Computed values

crystal	space group	case	functional	remark	result
amorphous ternary oxide containing indium and gallium in a mole ratio of 1 to 1	-	O atom (neighbours In at 2.09 Å (which has 6 O), In at 2.11 Å (6 O), In at 2.24 Å (5 O), In at 2.26 Å (6 O); 3.19 Å from the defect) at an O vacancy (charge +2; the missing O was bonded to 1 In and 2 Ga; nearest metals Ga at 1.9 Å, In at 2.5 Å, Ga at 2.7 Å, In at 3.4 Å and Ga at 3.5 Å), convolved with a 1 eV broadening function, energies calibrated on the observed peak of ZnO	r2SCAN with half a core hole	such values missed their lab check; a learned potential made the glass; includes a lasting rearrangement of the glass	onset of the O K-edge absorption (where the cross-section reaches 0.25 Mb) 531.58 eV; centroid of the O K-edge absorption (over 528 to 548 eV) 538.50 eV; peak energy of the O K-edge absorption (1st of 2 peaks) 533.9 eV; peak energy of the O K-edge absorption (2nd of 2 peaks) 539.9 eV
methylated amorphous SiO2 (a model of SiOCH), with 2.8 Si-CH3 and 1.4 OH per nm²	-	reaction C-H* + RuO4 → C-(RuO4·H)* at a full inhibitor layer of butanoic acid (bound by nPrCOOH + OH* → C4H7O2* + H2O; 0.7 per nm²), 1.45 nm² cell, gas at 10 Pa	transition-state theory on ωB97M-V//r2SCAN+rVV10	not checked against measurements; its electronic state is in doubt; one patch of a glass that a learned potential made; the slab may have a lower form; with estimated vibrations	log10 of the rate constant of the reaction from the adsorbed state in s⁻¹ (250 °C) 0.4
first transition state in the aqueous cleavage of the Si-O bond of Si(OH)-O at a corner of the cube Si8O12, whose other corners bear H (a cluster model of SiO2) by F⁻	-	3 further explicit waters, etchant at 1 mol/L, associative path; at this point: Si-F forms	ωB97M-V/SMD//B3LYP-D4	-	Si-O Wiberg bond order (bond to the leaving group) 0.63; intrinsic atomic orbital charge on the central Si 1.93 e; intrinsic atomic orbital charge on the leaving O -1.01 e; Si-F Wiberg bond order (forming bond) 0.10
rocksalt-structured SrO/BaO superlattice with (001) interfaces	-	2 and 1 cation planes in turn, stress-free, space group I4/mmm, pseudocubic axes a ≤ b, single domain at 0 K and fixed strain	DFT-PBEsol	not checked against measurements	permittivity between fields of ±1 MV/cm (normal to the layers) 53.8; polarization induced by 1 MV/cm (normal to the layers) 4.68 μC/cm²; energy density stored at 1 MV/cm (normal to the layers) 2.17 J/cm³
O-covered Mo(110) (0.50 ML, threefold sites, 2×1)	-	C atom (in C4H10AlO; bonded to 3 H and Al) of reacted AlMe2(OiPr) (split into C4H10AlO (on Mo and O) and CH3 (on Mo)), surface coverage 0.89 nm⁻²	PBEsol ΔSCF on r2SCAN+rVV10 geometries	not checked against measurements; other products may be lower; the hole is probably overscreened in this small cell	core-level C 1s binding-energy shift (relative to C bonded to 3 H and Al in gaseous AlMe2(OiPr), after adding the adsorbate-free surface's work function) -0.11 eV
the reaction Al(CH3)F* → Al(CH3)* + F* on Al-terminated Al3Ti(110)	-	-	rev-vdW-DF2	-	Al-F distance in the transition state (breaking bond) 2.70 Å; magnitude of the transition state's imaginary frequency (rigid slab) 90 cm-1; net Bader charge on the adsorbate in the transition state -0.96 e; zero-point correction to the forward barrier -0.02 eV
gas-phase dissociative ionization e⁻ + Al(SiMe3)Cl2 → AlCl2 + SiMe3⁺ + 2 e⁻	-	-	ωB97M-V//ωB97X-D3(BJ)	not checked against measurements	thermochemical threshold energy at 0 K 9.22 eV
W	Im-3m	Sc on W's site at the top of the slip by 1/2[11-1] on (112)	RPBE on r2SCAN geometries	not checked against measurements	segregation energy (on the site nearest the fault plane, negative if bound) -0.250 eV
zinc-blende AlAs	-	As monovacancy neighboring C replacing As, lowest-energy configuration for each charge state	DD-r2SCAN	the pair may not be bound; not checked against measurements	relaxation volume (charge -2, Fermi level at the valence band top) -48.4 Å³; relaxation volume (charge -2, Fermi level at the conduction band bottom) -42.6 Å³; slope of the formation energy with tensile biaxial strain in the (001) plane (charge -2, Fermi level at the valence band top, minimum over orientations) 143 meV/%; slope of the formation energy with tensile biaxial strain in the (001) plane (charge -2, Fermi level at the valence band top, maximum over orientations) 434 meV/%; slope of the formation energy with tensile strain under uniaxial stress along [110] (charge -2, Fermi level at the valence band top, minimum over orientations) 62 meV/%; slope of the formation energy with tensile strain under uniaxial stress along [110] (charge -2, Fermi level at the valence band top, maximum over orientations) 218 meV/%
RuAl (CsCl prototype), Σ5 (310)[001] symmetric tilt GB, Mg on Ru site	-	substitutional at the most open Ru site, one solute per 0.84 nm²	DFT (r2SCAN)	not checked against measurements	segregation energy from a substitutional site in bulk RuAl (negative if bound) -1.07 eV
the aqueous cleavage of the Ge-O bond of Ge(OH)2F-OSiH3 (a cluster model of SiGe's oxide) by H3PO4	-	3 further explicit waters, etchant at 1 mol/L, associative path	ωB97M-V/SMD//B3LYP-D4	this method missed its lab check	Gibbs energy barrier at 25 °C (largest rise from the reactants or any minimum reached first) 49.5 kJ/mol; log10 of the Eyring rate per bond in s⁻¹ (25 °C, 1 mol/L of etchant) 4.1; log10 of the second-order Eyring rate constant per bond in L mol⁻¹ s⁻¹ (25 °C, dilute limit) 4.1
gas-phase dissociative ionization e⁻ + InMe2(NEt2) → InMe2 + NEt2⁺ (rearranged) + 2 e⁻	-	-	B2GP-PLYP-D3(BJ)//ωB97X-D3(BJ)	not checked against measurements	thermochemical threshold energy at 0 K 7.78 eV